DFT results

At the PBEsol level, Al$_3$P$_2$As [P3m1, No. 156] shows an elastic modulus C$_{13}$ of 43.67 GPa, an elastic modulus C$_{33}$ of 157.6 GPa, an elastic modulus C$_{44}$ of 38.37 GPa, a Poisson's ratio ν$_H$ in the Hill approximation of 0.273, a Vickers hardness (empirical model) of 6.589 GPa and a speed of sound (longitudinal, polycrystalline) of 7.024 km s⁻¹.

At the MACE-MPA-0 (machine-learned potential) level, TaLi$_2$AsO$_6$ [R3, No. 146] shows a minimum optical phonon frequency ω$_{min}$ at the Γ point (imaginary modes negative) of 173.1 cm⁻¹.

According to GFN1-xTB (tight binding), B$_3$P$_2$As [Cmc2$_1$, No. 36] has a directional harmonic mean hole mass ⟨1/m$_h$*⟩⁻¹ of 0.281 mₑ, a Voigt–Reuss–Hill shear modulus of 135.0 GPa, a VRH Young's modulus of 315.7 GPa, a Poisson's ratio ν$_H$ in the Hill approximation of 0.169 and a Vickers hardness (empirical model) of 20.38 GPa.

According to PBEsol, Cu$_2$CsBr$_3$ [Cmcm, No. 63] (external pressure of 3 GPa) has a distance from Cu to its farthest first-shell neighbor of 2.735 angstrom and a relative volume variation of -14.47 %.

According to r²SCAN, WPt3 [I4/mmm] (-2.25% biaxial strain in the (001) plane) has an average volume per atom of 14.9 Å³/atom.

At the GFN1-xTB (tight binding) level, Ga$_3$P$_2$As [Cc, No. 9] (ε$_{biax}$ = -3% in the (001) plane) shows an average volume per atom of 21.9 Å³/atom.

At the HSEsol level, Mn$_2$NH [R-3m, No. 166] (with the lattice vectors of Mn$_2$NF) shows a maximum site-projected spin moment of 4.049 Bohr magnetons.

According to PBE+D3(BJ), ScB5N6 [R32] has a density of 2.667 g/cm³, a ⟨d$_{NN}$⟩ of 1.508 angstrom, a lattice constant a of 4.624 angstrom, a unit-cell edge length c of 18.47 angstrom and an average distance from the Sc site to its 3 nearest neighbors of 1.950 angstrom.

At the PBE0@PBE level, Be$_3$PbO$_4$ [P-62c, No. 190] (with the lattice vectors of BaBe$_3$O$_4$) shows a calculated band gap of 5.22 eV.

According to PBEsol, NiRuMnGe [F-43m, No. 216] has a mean density of states in a window of roughly ±0.2 eV centred on E$_F$ of 0.736 states/eV per atom, a Fermi-surface average of v$_F$ of 2.898 10⁵ m/s, a near-E$_F$ spin polarization of -33.14 % and a maximum site-projected spin moment of 3.291 Bohr magnetons.

According to r²SCAN, IrRuO$_4$ [Cmmm, No. 65] (ε$_{biax}$ = -2.4% in the (010) plane) has an average volume per atom of 10.2 Å³/atom.

At the PBE level, Ti$_4$C$_3$ [R3m, No. 160] shows a mean density of states in a window of roughly ±0.2 eV centred on E$_F$ of 0.412 states/eV per atom.